Calculated properties

r2SCAN meta-GGA predicts that Bi on the Si site (Bi<sub>Si</sub>) in HfCo<sub>2</sub>Si<sub>2</sub> (space group I4/mmm, No. 139) (25% Bi) has a near-Fermi-level density of states (DOS, window half-width ≈ 0.4 eV) of 0.502 states/eV per atom, a degree of spin polarisation around E<sub>F</sub> of 4.42 %, a total spin moment m<sub>s</sub> of the cell of 2.972 μ_B and a largest single-site spin moment (m<sub>max</sub>) of 0.793 μ_B.
PET-OMat-S (machine-learned potential) predicts that a neutral Pt-on-Si antisite defect (Pt<sub>Si</sub>) (site 1 of 2) in Pt<sub>2</sub>Ti<sub>2</sub>GeSi (space group R3m, No. 160) (48-atom cell, from the pure elements) has a defect formation enthalpy ΔH<sub>f</sub> of 1.9 eV.
r2SCAN+SOC predicts that Zr on the Pd site (Zr<sub>Pd</sub>) in orthorhombic PdSe<sub>2</sub> (1 in 8) (remark: doubtful: it includes the strain energy of another functional's geometry) has a ΔE<sub>sub</sub> of -1.8 eV.
HSE06 hybrid DFT gives a neutral Ru vacancy (next to 4 Nb and 4 Ti) in Ti3TaNb2Ru6 (space group P-3m1) (36-atom cell) a near-Fermi-level density of states (DOS, window half-width ≈ 0.4 eV) of 0.436 states/eV per atom.
DFT (PBEsol) predicts that Y<sub>3</sub>AcCs<sub>4</sub>Te<sub>8</sub> (space group C2/m, No. 12) has a computed bandgap energy of 1.3 eV.
DFT-LDA gives La on the Ti site (La<sub>Ti</sub>) (site 2 of 2) in Al<sub>3</sub>Ti (space group I4/mmm, No. 139) (25% La) a near-Fermi-level density of states (DOS, window half-width ≈ 0.4 eV) of 0.443 states/eV per atom.
DFT (PBEsol) gives Ti on the Zr site (Ti<sub>Zr</sub>) (5-fold site) in Zr<sub>4</sub>N<sub>3</sub> (space group P-1, No. 2) (1 in 16) a ΔE<sub>sub</sub> of 0.3 eV.
HISS gives the (0 1 0) surface plane of Li<sub>3</sub>SbNi<sub>2</sub>O<sub>6</sub> (space group C2/m, No. 12) (8.9 Å film) an ionization potential of 6.8 eV.
r2SCAN+D3(BJ) predicts that Bi<sub>5</sub>SbTe<sub>4</sub>S<sub>5</sub> (space group Cm, No. 8) has a formation energy per atom of -0.3 eV atom⁻¹.
HSE06 hybrid DFT gives In substituting for Ag in Pd2AgSe4 (space group I41/amd) (1 in 4) a near-Fermi-level density of states (DOS, window half-width ≈ 0.4 eV) of 0.450 states/eV per atom.
HISS predicts that Pb3SnSe4 (space group P4/mmm) has a computed bandgap energy of 0.3 eV.
DFT (PBEsol) gives Ag<sub>2</sub>PdF<sub>5</sub> (space group C2/c, No. 15) a G<sub>VRH</sub> of 10.96 GPa, a Young's modulus (Voigt–Reuss–Hill average) of 30.85 GPa, a VRH Poisson's ratio of 0.407, a polycrystalline longitudinal elastic wave velocity v<sub>l</sub> of 3.375 km/s, a v<sub>t</sub> (polycrystal) of 1.338 km/s and an elastic Debye temperature θ<sub>D</sub> of 186.7 K.
vdW-DF-C09 gives the (1 0 0) surface plane of IrLaSbO (space group P4/nmm, No. 129) (10.5 Å film) a work function of 3.4 eV.
SevenNet-0 (machine-learned potential) gives InAlS2 (space group C2/m) a bulk elastic modulus of 12 GPa.
rVV10 predicts that a two-dimensional crystal of Ga<sub>3</sub>In<sub>3</sub>S<sub>2</sub>Te<sub>4</sub> (space group Cm, No. 8) (2 layers) has a cleavage energy of 0.3 J/m².
HISS gives the (0 1 0) surface plane of Tl<sub>2</sub>NaKO<sub>2</sub> (space group Cm, No. 8) (3.5 Å film) (remark: doubtful: it includes the strain energy of another functional's geometry) a specific surface energy of 0.3 J/m².
DFT (PBEsol) predicts that Na on the Ca site (Na<sub>Ca</sub>) in a sheet of CaS<sub>2</sub>O<sub>6</sub> (1 in 4) has a total spin moment m<sub>s</sub> of the cell of 1 μ_B and a largest single-site spin moment (m<sub>max</sub>) of 0.037 μ_B.
HSE06 hybrid DFT predicts that Bi on the Nb site (Bi<sub>Nb</sub>) (site 3 of 3) in a sheet of ReNb<sub>3</sub>Se<sub>8</sub> (1 in 9) (remark: doubtful) has a ΔE<sub>sub</sub> of 4.0 eV.
HSE06 hybrid DFT predicts that I substituting for Cl in a sheet of SbSeCl (1 in 12) (remark: doubtful: it includes the strain energy of another functional's geometry) has a ΔE<sub>sub</sub> of 0.5 eV.
HSE06 hybrid DFT gives Sn2Si6C2Ge5P (space group Cm) (far pair) (remark: doubtful: it includes the strain energy of another functional's geometry) a pair interaction energy E<sub>int</sub> (negative values indicate attraction) of 0.354 eV.
r2SCAN meta-GGA gives WTi<sub>2</sub>P<sub>2</sub> (space group P4/mbm, No. 127) a lattice parameter a of 6.402 angstrom, a lattice parameter c of 3.433 angstrom, a theoretical density of 8.060 g/cc, a mean nearest-neighbour distance of 2.483 angstrom and a mean interatomic distance between tungsten and its 4 nearest neighbouring atoms of 2.471 angstrom.
DFT (PBEsol) gives Zn<sub>2</sub>Cu<sub>4</sub>SiGeS<sub>4</sub>Te<sub>4</sub> (space group Amm2, No. 38) a volume per atom of 22 Å³ per atom.
PET-OMAD-S (machine-learned potential) predicts that Nb on the W site (Nb<sub>W</sub>) in W<sub>2</sub>OF<sub>8</sub> (space group C2/m, No. 12) (1 in 6) (remark: doubtful: it includes the strain energy of another functional's geometry) has a ΔE<sub>sub</sub> of -3.1 eV.
DFT (PBEsol) gives the (110) surface of CoNi5Cu4 (space group P4/mmm) (5.2 Å film) a computed bandgap energy of 0.0 eV.
sX-LDA predicts that the (1 1 0) surface plane of HgCaSrP<sub>2</sub> (space group Cmc2<sub>1</sub>, No. 36) (12.3 Å film) has a computed minimum vertical band gap of 0.998 eV.
r2SCAN meta-GGA gives a neutral vacancy on the S sublattice (V<sub>S</sub>) (site 1 of 3) in Zn<sub>3</sub>HgS<sub>3</sub>Te (space group R3m, No. 160) (32-atom cell, from the pure elements) (remark: doubtful) a defect formation enthalpy ΔH<sub>f</sub> of 2.1 eV.
r2SCAN meta-GGA predicts that the (101) surface of Sm2Ti2O5S2 (space group I4/mmm) (3.7 Å film) has a magnetic moment per atom of 0.9 Bohr magnetons per atom.
TPSS predicts that a neutral vacancy on the P sublattice (V<sub>P</sub>) (next to 2 Al and 2 In) in Al<sub>3</sub>In<sub>2</sub>P<sub>5</sub> (space group I-4m2, No. 119) (30-atom cell, from the pure elements) (remark: doubtful: it includes the strain energy of another functional's geometry) has a defect formation enthalpy ΔH<sub>f</sub> of 3.2 eV.
r2SCANh gives ScNaAsPO<sub>7</sub> (space group P1, No. 1) a computed bandgap energy of 6.0 eV.
sX-LDA gives a thin (11-20)-oriented layer of AlZnPS (about 13 Å thick (on the ordered crystal's own axes), with Sb for the outermost P) an electron affinity of 4.1 eV.
r2SCAN+SOC gives In<sub>3</sub>Sb<sub>2</sub> (space group P-3m1, No. 164) a volume per atom of 31 Å³ per atom.
r2SCAN meta-GGA gives a neutral Y self-interstitial (Y<sub>i</sub>) in NiIrY<sub>2</sub>B<sub>2</sub>N<sub>2</sub> (space group P-4m2, No. 115) (32-atom cell, from the pure elements) a defect formation enthalpy ΔH<sub>f</sub> of 8.5 eV.